Relaxed structures from a DFT study of the aqueous oxidation of the Si-Si bond of Si(OH)-Si at a corner of a ten-atom cage cut from silicon and capped with H, as on a (111) face (a cluster model of silicon) by H2O2 with HF; 3 further explicit waters, its parts already together, multistep oxidation

They can include metastable forms and fragments. Learned potentials proposed many of the starting structures.

The reactants' complex (1 F, 25 H, 6 O and 10 Si atoms, singlet), relaxed in B3LYP-D4 in a continuum of water:
42
pbc="F F F"
O 1.68 -0.634 -0.402
Si 0.272 0.268 -0.348
Si -0.718 0.213 1.787
Si -2.751 1.389 1.759
Si -2.353 3.623 1.159
Si -1.359 3.707 -0.965
Si -2.806 2.727 -2.532
Si -3.221 0.493 -1.944
Si -4.198 0.414 0.189
Si -1.195 -0.693 -1.909
Si 0.665 2.515 -0.927
O 3.513 -0.461 1.557
O 2.976 -0.994 2.781
F 5.228 -2.335 0.865
O 3.538 -3.815 0.145
O 2.425 -2.692 -1.999
O 1.542 -3.148 1.882
H 2.351 -0.542 0.325
H -0.959 -1.201 2.192
H 0.197 0.824 2.79
H -3.373 1.337 3.115
H -3.639 4.374 1.143
H -1.46 4.265 2.163
H -1.098 5.127 -1.343
H -2.197 2.785 -3.89
H -4.09 3.482 -2.573
H -4.14 -0.128 -2.942
H -4.474 -1.001 0.565
H -5.495 1.146 0.177
H -0.572 -0.671 -3.262
H -1.446 -2.116 -1.546
H 1.314 2.584 -2.268
H 1.596 3.137 0.057
H 4.241 -1.101 1.326
H 2.401 -1.743 2.471
H 4.457 -3.042 0.518
H 2.795 -3.68 0.788
H 3.182 -3.459 -0.721
H 2.135 -1.885 -1.505
H 3.037 -2.371 -2.679
H 0.716 -2.923 1.423
H 1.284 -3.775 2.577

The products' complex (1 F, 25 H, 6 O and 10 Si atoms, singlet), relaxed in B3LYP-D4 in a continuum of water:
42
pbc="F F F"
O -0.236 0.395 2.463
Si -0.292 -0.216 0.933
Si -2.117 0.745 -0.186
Si -2.251 -0.2 -2.33
Si -2.681 -2.496 -2.097
Si -0.844 -3.555 -1.09
Si 0.967 -3.367 -2.568
Si 1.55 -1.112 -2.836
Si -0.283 0.167 -3.565
Si 2.348 -0.283 -0.791
Si -0.376 -2.576 0.995
O 1.077 0.29 0.126
O 1.725 2.955 0.9
F 2.995 2.596 2.888
O 2.002 0.257 3.847
O -0.52 4.28 1.44
O -1.616 2.608 3.282
H -2.562 2.426 3.175
H -1.929 2.219 -0.278
H -3.38 0.472 0.554
H -3.376 0.44 -3.072
H -2.926 -3.11 -3.432
H -3.906 -2.685 -1.272
H -1.154 -4.999 -0.877
H 0.585 -3.958 -3.88
H 2.145 -4.117 -2.048
H 2.653 -0.996 -3.834
H 0.072 1.613 -3.519
H -0.556 -0.187 -4.987
H 3.264 0.867 -0.987
H 3.054 -1.337 -0.016
H -1.477 -2.933 1.933
H 0.896 -3.122 1.549
H 0.603 0.286 3.008
H 1.449 2.073 0.576
H 2.429 2.764 2.02
H 2.569 -0.477 3.562
H 2.46 1.072 3.539
H 0.877 3.455 1.093
H -0.993 3.709 2.101
H -1.161 1.77 3.027
H -1.083 4.264 0.651

An intermediate (1 F, 25 H, 6 O and 10 Si atoms, singlet), relaxed in B3LYP-D4 in a continuum of water:
42
pbc="F F F"
O 1.485 1.634 -0.758
Si 0.03 0.685 -0.147
Si 0.307 -0.931 1.563
Si -1.285 -2.656 1.398
Si -0.644 -4.104 -0.33
Si -0.56 -2.845 -2.303
Si -2.764 -2.225 -2.793
Si -3.454 -0.722 -1.134
Si -3.414 -1.775 0.963
Si -2.067 1.179 -1.097
Si 0.692 -0.882 -1.962
O -0.119 1.911 1.22
O -0.485 3.271 0.819
F 3.737 2.628 1.901
O 1.709 2.339 3.065
O 3.742 0.719 -0.045
O 2.097 3.998 0.184
H 2.852 3.729 0.751
H 1.658 -1.541 1.379
H 0.268 -0.405 2.958
H -1.314 -3.39 2.698
H 0.692 -4.683 -0.01
H -1.607 -5.235 -0.454
H -0.009 -3.681 -3.413
H -3.671 -3.408 -2.833
H -2.841 -1.556 -4.124
H -4.85 -0.266 -1.412
H -4.425 -2.87 1
H -3.779 -0.795 2.026
H -2.832 2.246 -0.394
H -1.874 1.635 -2.505
H 0.674 -0.182 -3.289
H 2.114 -1.331 -1.801
H 2.396 1.183 -0.548
H 0.39 3.712 0.718
H 2.811 2.464 2.469
H 1.738 1.591 3.684
H 0.995 2.126 2.385
H 3.674 -0.171 0.337
H 3.871 1.325 0.72
H 2.42 4.688 -0.416
H 1.64 2.59 -0.468

An intermediate (1 F, 25 H, 6 O and 10 Si atoms, singlet), relaxed in B3LYP-D4 in a continuum of water:
42
pbc="F F F"
O 1.529 1.605 -0.973
Si 0.265 0.565 -0.402
Si 0.676 -1.141 1.195
Si -0.899 -2.887 1.091
Si -0.442 -4.269 -0.745
Si -0.544 -2.929 -2.662
Si -2.785 -2.297 -2.908
Si -3.323 -0.88 -1.121
Si -3.071 -2.023 0.911
Si -1.929 1.014 -1.146
Si 0.771 -1.012 -2.299
O 0.123 1.691 1.076
O -0.19 3.082 0.74
F 3.802 1.459 2.467
O 1.613 1.933 3.219
O 1.935 4.699 1.246
O 3.352 2.808 0.319
H 2.623 2.285 -0.197
H 2.018 -1.727 0.904
H 0.718 -0.709 2.623
H -0.796 -3.676 2.356
H 0.916 -4.864 -0.585
H -1.418 -5.395 -0.811
H -0.106 -3.716 -3.855
H -3.683 -3.486 -2.928
H -2.99 -1.563 -4.191
H -4.742 -0.429 -1.247
H -4.065 -3.131 1.004
H -3.339 -1.093 2.046
H -2.64 2.064 -0.356
H -1.884 1.513 -2.554
H 0.753 -0.276 -3.611
H 2.18 -1.528 -2.215
H 1.847 1.45 -1.875
H -1.061 3.202 1.158
H 2.806 1.645 2.852
H 1.307 1.279 3.868
H 1.023 1.818 2.407
H 1.083 4.201 1.187
H 2.087 4.848 2.193
H 3.625 2.246 1.103
H 2.857 3.629 0.716
